Within r²SCAN, tetragonal Sn3Zn4MgBa2 [P-4m2] is found to have an interband imaginary permittivity ε″ at 0.5 eV of 32, an interband imaginary permittivity ε″ at 0.75 eV of 23, an interband imaginary permittivity ε″ at 1 eV of 18, an interband imaginary permittivity ε″ at 1.25 eV of 19, an interband imaginary permittivity ε″ at 1.5 eV of 22 and an interband imaginary permittivity ε″ at 2 eV of 24.

Within r²SCAN, tetragonal RuMg2Sc3 [P4/mmm] is found to have an interband imaginary permittivity ε″ at 3 eV of 10 and an interband imaginary permittivity ε″ at 5 eV of 7.5.

orthorhombic Sn2Al2Sr3 [Immm] was studied in r²SCAN, where its interband imaginary permittivity ε″ at 3 eV equals 12 and its interband imaginary permittivity ε″ at 5 eV equals 5.0.

orthorhombic GaRhNb2 [Pmmm] was studied in r²SCAN, where its interband imaginary permittivity ε″ at 0.5 eV equals 56, its interband imaginary permittivity ε″ at 0.75 eV equals 44, its interband imaginary permittivity ε″ at 1 eV equals 33, its interband imaginary permittivity ε″ at 1.25 eV equals 29, its interband imaginary permittivity ε″ at 1.5 eV equals 27 and its interband imaginary permittivity ε″ at 2 eV equals 26.